crystal & system & functional & remark & result \\
\hline
N on O's site in amorphous InGaZnO4 & at an O site originally bonded to Ga at 1.86 Å, Zn at 1.97 Å, In at 2.21 Å & r²SCAN & a learned potential made the glass; not checked against measurements, and a related check on crystals missed; a single hole may be bound too weakly; one site in one model & defect correlation energy U_eff -0.31 eV \\
amorphous SiO2 surface with 4.1 OH groups per nm² & band of the twist of CH2 bonded to C and Si (mixed with the rock of CH3 bonded to C; the higher in wavenumber of 2 such; one mode per cell) at the reacting site after the step O-H* + Si(nPr)(OMe)3 → O-Si(nPr)(OMe)2* + MeOH, slab model with a cell area of 1.5 nm² & rev-vdW-DF2 & not checked against measurements; one small patch, and a learned potential made the glass; the product may have lower forms & surface-normal component of the infrared intensity per cell 0.0 km/mol \\